Calculated properties

When Ti3Ru/amorphous HfO2 is calculated with r²SCAN (remark: a learned potential made the glass; this method failed a lab check: effective work function on HfO₂), the effective work function is 3.61 eV.
We ran r²SCAN on HfSr/amorphous Al2O3 (remark: a learned potential made the glass; this method failed a lab check: effective work function on HfO₂) and found that its effective work function is 3.27 eV.
When Pt3Ti on amorphous HfO2 is calculated with r²SCAN (remark: a learned potential made the glass; this method failed a lab check: effective work function on HfO₂), the effective work function is 4.58 eV.
When HfPb on amorphous SiO2 is calculated with r²SCAN (remark: a learned potential made the glass), the effective work function is 4.18 eV, the vacuum work function of the electrode cleaved from the insulator is 4.27 eV and the unrelaxed work of separation is 0.075 J/m^2.
When Mo3Pt/amorphous Al2O3 is calculated with r²SCAN (remark: a learned potential made the glass; this method failed a lab check: effective work function on HfO₂), the effective work function is 4.21 eV.
When FeSc/amorphous Al2O3 is calculated with r²SCAN (remark: a learned potential made the glass; this method failed a lab check: effective work function on HfO₂), the effective work function is 3.47 eV.
We ran r²SCAN on Pd3Ta on amorphous HfO2 (remark: a learned potential made the glass; this method failed a lab check: effective work function on HfO₂) and found that its effective work function is 4.43 eV.
We ran r²SCAN on CaIr/amorphous ZrO2 (remark: a learned potential made the glass; this method failed a lab check: effective work function on HfO₂) and found that its effective work function is 3.60 eV.
We ran r²SCAN on Cu/amorphous HfO2 (remark: a learned potential made the glass; this method failed a lab check: effective work function on HfO₂) and found that its effective work function is 4.05 eV.
When Ir3Sc on amorphous HfO2 is calculated with r²SCAN (remark: a learned potential made the glass; this method failed a lab check: effective work function on HfO₂), the effective work function is 4.14 eV.
When IrZr on amorphous HfO2 is calculated with r²SCAN (remark: a learned potential made the glass; this method failed a lab check: effective work function on HfO₂), the effective work function is 3.81 eV.
We ran r²SCAN on AlSi on amorphous ZrO2 (remark: a learned potential made the glass; this method failed a lab check: effective work function on HfO₂) and found that its effective work function is 3.67 eV.